crystal & symmetry & functional & heat of formation [eV per atom] \\
\hline
RbNi2F6 & Fd-3m & r2SCAN+U & -2.34 \\
HfNb$_{2}$Si & I$\bar{4}$ & DFT (r2SCAN) & -0.48 \\
ScNbBO & Cmcm & DFT (PBE) & -1.78 \\
Li2BiFe3O8 & R-3m & r2SCAN+U & -1.63 \\
LaPtI & P-3m1 & r2SCAN+rVV10 & -1.45 \\
Ti$_{4}$SiC$_{3}$ MAX phase & - & DFT (r2SCAN) & -0.94 \\
Rb$_{2}$Na$_{9}$LiO$_{6}$ & Pm & DFT (r2SCAN) & -1.33 \\
ZrTa$_{8}$Se & P4/nmm & DFT (PBE) & -0.21 \\
CaCuSb & P6$_{3}$/mmc & DFT (PBE) & -0.68 \\
Mg$_{5}$N$_{2}$S$_{2}$ & Ima2 & DFT (r2SCAN) & -1.15 \\
P$_{4}$S$_{14}$ & P$\bar{1}$ & DFT (r2SCAN) & -0.13 \\
Li$_{2}$MoAl & P4/nmm & DFT (r2SCAN) & -0.10 \\